ωB97M-V//r²SCAN+rVV10 run on a-HfO2 (6.7 OH/nm²), reaction [C6H13S]* + HfCl4 → Cl* + [C6H13S]HfCl3 at a full inhibitor layer of hexanethiol (bound by HexSH + OH* → C6H13S* + H2O; 4.2 per nm²), A = 1.19 nm² per cell (remark: not checked against measurements; from a constrained structure, not a true saddle; one patch of a glass that a learned potential made; the top may be a constrained point on the way into the layer) finished: apparent activation energy relative to the separated reactants = 0.10 eV
B2GP-PLYP-D3(BJ)//ωB97X-D3(BJ) run on gas-phase negative ion formation via e⁻ + AsH2Br → AsHBr + H⁻ (remark: not checked against measurements) finished: thermodynamic threshold energy at 0 K = 2.33 eV
harmonic transition-state theory on optB88-vdW//rev-vdW-DF2 run on reaction Al(CH3)(Cp)* → Al(CH3)* + (Cp)* on Al-terminated θ-CuAl2(001) (remark: the same calculation in rev-vdW-DF2 missed its lab check on barriers) finished: log10 of the backward rate constant in site⁻¹ s⁻¹ at 300 °C and unit coverages = 10.0
RPBE ΔSCF on r²SCAN+rVV10 geometries run on bare, unpassivated (001) surface of the C54 polymorph of TiSi2, C atom (in C4F3; bonded to F and C, and to Si and Ti of the surface) of reacted hexafluorobutadiene (split into C4F3 (on Si and Ti) and 3 × F (on Ti)), adsorbed at an areal density of 0.64/nm² (remark: not checked against measurements; the thin slab distorts; the surface is metastable, as it has a lower form; other products may be lower) finished: work-function-corrected C 1s BE shift (adsorbate-free surface Φ added) relative to C bonded to 2 F and C in gas-phase C4F6 = -6.85 eV
r²SCAN+rVV10 run on bare Mo(110), reaction MoO2Cl2 → MoOCl2* + O* at a full inhibitor layer of N,N-dimethylaniline (bound by PhNMe2 → C8H10N* + ½ H2; 2.0 per nm²), 1.54 nm² cell (remark: an unconfirmed saddle) finished: QTAIM charge of the reacting O atom at the transition state = -1.15 e
ωB97M-V//PBE0-D3(BJ) run on gas-phase reaction TaF4(OEt) → TaF4(OH) + C2H4 (remark: not checked against measurements) finished: reaction enthalpy at 298 K = 72.2 kJ/mol, reaction free energy at 298 K and 1 bar = 28 kJ/mol, reaction free energy at 500 K and 1 bar = -6 kJ/mol, reaction free energy at 700 K and 1 bar = -39 kJ/mol
PBE0-D3(BJ)//ωB97X-D3(BJ) run on electron-induced dipolar dissociation of gaseous Rh(NH2)2 into Rh(NH2)⁺ and NH2⁻ (remark: not checked against measurements) finished: thermodynamic threshold energy at 0 K = 9.70 eV
r²SCAN+rVV10 run on anatase TiO2 with 1 Pb for Ti and 2 F for O in 8 formula units, lowest arrangement found, stress-free, space group P-42m (remark: not checked against measurements) finished: mean titanium–ligand distance = 1.922 Å, effective coordination number (ECN) of titanium = 5.7, mean lead–ligand distance = 2.505 Å, effective coordination number (ECN) of lead = 6
r²SCAN run on Nb, Zn_{Nb} (remark: the same calculation in PBEsol missed its lab check) finished: defect relaxation volume = -3.7 Å^3, biaxial strain coefficient of the formation energy, (110) plane, tensile strain positive = 19 meV/%, dE_f/dε (uniaxial stress ∥ [100], tensile ε > 0) = 12 meV/%
PBEsol ΔSCF on HSE06 geometries run on ZrO2 on Al2O3 (both amorphous), O atom (bonded to 3 Al at 1.75 to 1.93 Å; 1.2 Å from the defect's centre; 3.2 Å into the amorphous Al2O3 from the interface) at an O vacancy (charge +2; 3.1 Å into the amorphous Al2O3 from the interface) in a stack (remark: atoms' shifts narrowly missed their lab check; one small model of the interface; includes a wider rearrangement of the stack; atoms move off their sites; the defect has rebonded away from its first site; includes this model's interface dipole) finished: O 1s core-level shift with respect to the mean binding energy in the interior of a-ZrO2 without the defect = 1.73 eV, initial-state component of the O 1s binding-energy shift, referenced to the average peak position inside the pristine a-ZrO2 = 0.63 eV, O 1s final-state shift, referenced to the mean peak position in the interior of the pristine amorphous ZrO2 = 1.10 eV
rev-vdW-DF2 run on surface reaction CpH(ads) → Cp(ads) + H(ads) on CoSi2(110) with Co/Si termination finished: transition-state C–H bond length for the bond being broken = 1.70 Å, transition-state imaginary-mode wavenumber with immobile slab atoms, sign dropped = 866 1/cm, q_Bader(ads) at the TS = -2.34 e, zero-point energy correction to the forward activation energy = -0.16 eV
r²SCAN ΔSCF on r²SCAN+rVV10 geometries run on dried amorphous SiO2, with strained, exposed Si and 1.4 free OH per nm², surface O atom (bonded to Si, and to Si of the adsorbate; level with the adsorbate-free surface's top heavy atom) beside reacted SiPh(OMe)3 (split into C8H11O2Si (on O) and CH3O (on Si)), coverage 0.69 per nm² (remark: its lab check passed, but had no case like this; one small patch, and a learned potential made the glass; the surface is metastable, as it has a lower form; other products may be lower) finished: binding energy Eb of the oxygen 1s level with respect to the vacuum level of the surface without adsorbates (calibrated to one measured line) = 536.98 eV, O 1s CLS relative to the substrate component = -1.19 eV, initial-state contribution to the substrate-referenced oxygen 1s binding-energy shift = -1.14 eV, final-state component of the O 1s CLS (referenced to the substrate line) = -0.05 eV
transition-state theory on r²SCAN+rVV10 run on clean (111) surface of copper, reaction Ru(EtCp)2 → C14H17Ru* + H* (by C-H scission; Ru(EtCp)2 = bis(ethylcyclopentadienyl)ruthenium) at a full inhibitor layer of 1-octanethiol (bound by OctSH → C8H17S* + ½ H2; 6.1 per nm²), lateral cell area 1.48 nm², under 10 Pa of gas (remark: not checked against measurements; a structure isn't fully relaxed; a surface atom is drawn up, over an unknown barrier; from a constrained structure, not a true saddle; the final products' energy is unknown; with estimated vibrations) finished: log10(r_net / s⁻¹) per site at 150 °C, competing reactions neglected = -106.7, log10(r_net / s⁻¹) per site at 250 °C, competing reactions neglected = -86.4, log10(r_net / s⁻¹) per site at 350 °C, competing reactions neglected = -72.6
r²SCAN+rVV10 run on (10-10) surface of AlN with one NH2 group bonded to each outermost aluminum and one hydrogen atom to each outermost nitrogen, band of the symmetric N-H stretch of NH2 bonded to Al and Hf (one mode per cell) at the reacting site after the step N-H* + HfCl4 → N-HfCl3* + HCl, in-plane cell area of 0.9 nm² (remark: the product may have lower forms) finished: ⟨d⟩ of the stretching bonds = 1.021 Å
r²SCAN+rVV10//rev-vdW-DF2 run on adsorbed H atom on B-precovered Rh(111), B precoverage 23.5 × 10¹⁴ cm⁻², in-plane cell area 1.57 nm² (remark: the same calculation in rev-vdW-DF2 missed its lab check on clean surfaces; the layer has a lower arrangement that the search missed; the search may have missed a lower arrangement of the layer; the slab's lower magnetic state isn't used) finished: E_form (ref. H2(g)) = -0.69 eV
ωB97M-V//r²SCAN+rVV10 run on OH-terminated α-Al2O3(0001) with a bridging-OH coverage of 15.3 per nm², reaction O-H* + O-ZrCl3* → (O)2ZrCl2* + HCl (later ligand exchange; following O-H* + ZrCl4 → O-ZrCl3* + HCl; the grafted Zr is bonded to one O and two OH of the surface), A = 1.37 nm² per surface cell (remark: r2SCAN+rVV10 missed its lab check on barriers; other bonds change too) finished: E_act = 1.71 eV, backward barrier from an intermediate = 0.70 eV, Ea,overall incl. desorption (largest energy increase from any state to a later one) = 2.04 eV
r²SCAN+rVV10//rev-vdW-DF2 run on dissociation of adsorbed H2 into 2 adsorbed H atoms on Ir(111) at an O precoverage of 9.7 nm⁻², in-plane cell area 1.03 nm² (remark: the same calculation in rev-vdW-DF2 missed its lab check on clean surfaces' barriers; the layer rearranges into a higher form than its reference, and a lower one may exist; the barrier may be too high, as the path starts above the reactants' lowest state; a stray imaginary mode, so a lower structure may lie near; the search may have missed a lower arrangement of the layer; DFT didn't follow the whole path) finished: ETS − E(separately adsorbed products) = 0.64 eV
r²SCAN+rVV10 run on amorphous carbon-doped silicon oxide (SiCOH) with a methyl/Si molar ratio of unity (represented by Si22C22O33H66), reaction Si-CH3 + H2 → Si-H + CH4 of one molecule with one Si-CH3 bond, for one 1.86 Å Si–C bond selected for low transition-state energy, attacked Si coordinated by 2 O and 2 C, leaving C by 3 H and 1 Si, at 110°, 111° and 112° to the breaking bond (remark: barely checked against measurements; the glass is a bond-switching model; other bonds change too; probably about 0.2 eV too low, to judge by coupled cluster on molecules) finished: transition-state energy relative to the gas-phase molecule and pristine glass = 2.77 eV, energy barrier relative to the most stable pre-reaction complex at the bond = 2.84 eV
r²SCAN run on InGaZnO4 quenched into the amorphous state at 3 K ps⁻¹, Ga atom (bonded to 5 O; 2.07 Å from the defect) at an O vacancy holding two H (charge 0; as two H on metals; the missing O was bonded to 3 Ga; nearest metals Ga at 1.6 Å, Ga at 2.1 Å, Ga at 2.8 Å, Ga at 2.9 Å and Zn at 3.3 Å) (remark: such values missed their lab check; a learned potential made the glass; includes a lasting rearrangement of the glass) finished: NQCC C_Q for Ga-71 = 21.4 MHz, quadrupolar asymmetry parameter ηQ = 0.89
HSE06 on r²SCAN+rVV10 geometries run on zinc- and hafnium-codoped wurtzite GaN, with 16.7% and 16.7% of cation sites occupied, respectively, zero external stress, single Ga32Zn8Hf8N48 SQS cell, lowest-lying free (unconstrained) switching path found, 48-f.u. cell (remark: not checked against measurements) finished: switching barrier Eb = 77.0 meV per formula unit
ωB97M-V/SMD//B3LYP-D4 with 12 explicit outer waters run on reaction [Ga(H2O)6]³⁺ + H2PO4⁻ ⇌ [Ga(H2PO4)(H2O)5]²⁺ + H2O in aqueous solution, ligand, in any protonation state: phosphate (remark: this method missed its lab check; the method's mean absolute error on like measurements is 1.8 log units) finished: log K for binding at 25 °C = 3.1, ΔG°_rxn(25 °C) = -17.8 kJ/mol
r²SCAN+rVV10//rev-vdW-DF2 run on reaction Ru(C2H5)Cp(CO)2* → RuCp(CO)2* + C2H5* on Ru(0001) precovered with 1.9 (Cp) per nm², in-plane cell area 1.59 nm² (remark: the same calculation in rev-vdW-DF2 missed its lab check on clean surfaces' barriers) finished: transition-state energy relative to the adsorbed reactant = 0.67 eV, transition-state energy referenced to the vapour-phase reactant = -2.64 eV, TS energy shift, covered minus clean surface, gas-referenced = 0.27 eV
r²SCAN+rVV10 run on clean Si(001)-2×1, gain peak (mostly the P-H stretch of PH2 bonded to Si) in the infrared difference spectrum (after less before, reacting groups only, field normal to the surface, 20 cm-1 line width) of the step PH3(g) → PH2* + H* (at the two atoms of one dimer (bare Si and bare Ge)), 2.4 nm² cell (remark: not checked against measurements; this method's intensities are noisy on Si and Ge, and weak ones by twofold or more; the product may have lower forms) finished: per-cell gain in infrared absorption intensity, given as that of one equally tall line = 3.1 km/mol
r²SCAN ΔSCF run on a-In–Ga–Zn–O with cation ratio In:Ga:Zn = 1:3:2, O atom (of a hydroxyl; neighbours Ga at 1.95 Å (which has 3 O), In at 2.15 Å (6 O); H at 0.988 Å; 0.99 Å from the defect) at interstitial H (charge -1; as a hydroxyl; nearest metals Ga at 2.4 Å, In at 2.7 Å, In at 2.8 Å, Ga at 3.1 Å and Zn at 3.4 Å) (remark: a learned potential made the glass; metals trap two of the electrons, and in HSE06 such forms are almost never as stable as charge +1; without the cell's charged background, about 0.2 eV higher per unit of positive charge) finished: core-electron binding energy shift ΔCEBE of O 1s from the O mean in the defect-free film = 0.70 eV